First-principles data

1. the reaction Mo((CH3)3CN)2(N(CH3)2)N* + H* → Mo((CH3)3CN)2N* + HN(CH3)2* on Mo/N-terminated β-Mo2N(001): rev-vdW-DF2 (remark: the program warned about an electronic state) TS Mo···N distance (bond cleavage) 2.55 Å, TS N···H distance (bond formation) 1.36 Å, magnitude of the imaginary frequency at the transition state in the rigid-slab approximation 1114 cm⁻¹, Q_ads^TS (Bader, net) -1.65 e, zero-point vibrational energy correction to the forward reaction barrier 0.04 eV
2. reaction Mo((CH3)3CN)2(N(CH3)2)2* → Mo((CH3)3CN)2(N(CH3)2)* + N(CH3)2* on Mo(110) precovered with 1.7 N(CH3)2 per nm², 1.75 nm² cell: rev-vdW-DF2 TS Mo···N distance (bond cleavage) 2.56 Å, magnitude of the imaginary frequency at the transition state in the rigid-slab approximation 173 cm⁻¹, Q_ads^TS (Bader, net) -1.76 e, zero-point vibrational energy correction to the forward reaction barrier -0.09 eV
3. the reaction Mo((CH3)3CN)* → Mo* + (CH3)3CN* on Si-terminated tetragonal MoSi2(112): rev-vdW-DF2 (remark: a much lower path may exist) TS Mo···N distance (bond cleavage) 2.98 Å, magnitude of the imaginary frequency at the transition state in the rigid-slab approximation 136 cm⁻¹, Q_ads^TS (Bader, net) -0.97 e, zero-point vibrational energy correction to the forward reaction barrier -0.05 eV
4. reaction Mo(CH3C(CH2)(CH3)N)((CH3)3CN)* → Mo((CH3)3CN)* + CH3C(CH2)(CH3)N* on Si-terminated Mo3Si(110): rev-vdW-DF2 TS Mo···N distance (bond cleavage) 2.88 Å, magnitude of the imaginary frequency at the transition state in the rigid-slab approximation 129 cm⁻¹, Q_ads^TS (Bader, net) -1.44 e, zero-point vibrational energy correction to the forward reaction barrier -0.01 eV